Calculations on Ac2O2Te (103) (space group I4/mmm) with r²SCAN+rVV10 yield a surface energy per unit area of 0.82 J m⁻².